DFT results

Calculations on ordered Na0.8Li0.2Br (space group #166) with r2SCAN+rVV10 yield a basal-plane hole effective mass of 3.3 m_0 and a mh* (∥ c) of 3.3 m_0. Calculations on C9H13ClCuN2O3 (space group P21) with r2SCAN+rVV10 yield a hole effective mass along [10−1] of 2.0 m_0. With r2SCAN+rVV10, we obtain for K(NH3)OH (space group #12) a valence-band hole effective mass at an angle of 5° to c of 8.1 m_0, a b-axis hole mass mh,b of 15 m_0 and a valence-band hole effective mass at an angle of 5° to the reciprocal axis a* of 20 m_0. With r2SCAN+rVV10, we obtain for Rb3AlBi2 (space group #72) a mh* (∥ c) of 0.57 m_0, a hole effective mass along [100] of 0.83 m_0 and a b-axis hole mass mh,b of 32 m_0. With r²SCAN, we obtain for Nb4Pt5Sn5 (space group #82) a basal-plane hole effective mass of 7.0 m_0 and a mh* (∥ c) of 0.81 m_0. With r2SCAN+U+rVV10, we obtain for CoC4O4·4H2O (space group #15) a valence-band hole effective mass at an angle of 4° to c of 1.4 m_0, a b-axis hole mass mh,b of 2.1 m_0 and a valence-band hole effective mass at an angle of 4° to the reciprocal axis a* of 5.2 m_0. With r2SCAN+rVV10, we obtain for Tl3Ho2ScSe6 (space group #12) a hole effective mass perpendicular to the ab plane of 0.15 m_0, a hole effective mass along [100] of 0.47 m_0 and a b-axis hole mass mh,b of 0.47 m_0. With r²SCAN, we obtain for LiCr5S8 (space group #8) a b-axis hole mass mh,b of 4.0 m_0 and a valence-band hole effective mass at an angle of 2° to a of 16 m_0. With r2SCAN+rVV10, we obtain for AgCrO4 (space group #12) a valence-band hole effective mass at an angle of 18° to a of 5.9 m_0, a hole effective mass at 18° from the c* axis of 6.5 m_0 and a b-axis hole mass mh,b of 6.8 m_0. Calculations on Y2SbH3 (space group C2/m) with r²SCAN yield a hole effective mass along [100] of 0.20 m_0, a hole effective mass perpendicular to the ab plane of 0.30 m_0 and a b-axis hole mass mh,b of 0.58 m_0. With r2SCAN+rVV10, we obtain for C23H14N2 (space group #4) a b-axis hole mass mh,b of 1.7 m_0. With r2SCAN+rVV10, we obtain for C8H12O8Si (space group #114) a basal-plane hole effective mass of 18 m_0 and a mh* (∥ c) of 3.5 m_0. Calculations on Li6NIBr2 (space group #12) with r²SCAN yield a valence-band hole effective mass at an angle of 3° to a of 2.0 m_0, a b-axis hole mass mh,b of 7.7 m_0 and a hole effective mass at 3° from the c* axis of 16 m_0. Calculations on SrAgCrF6 (space group #14) with r2SCAN+U yield a valence-band hole effective mass at an angle of 2° to a of 6.4 m_0, a b-axis hole mass mh,b of 17 m_0 and a hole effective mass at 2° from the c* axis of 40 m_0. Calculations on Cs2TlMo3F12 (space group C2/m) with r2SCAN+U yield a b-axis hole mass mh,b of 2.2 m_0 and a hole effective mass along [100] of 4.2 m_0. Calculations on C8H4B2S6 (space group #14) with r2SCAN+rVV10 yield a b-axis hole mass mh,b of 1.4 m_0, a mh* (∥ c) of 6.9 m_0 and a hole effective mass along [100] of 46 m_0.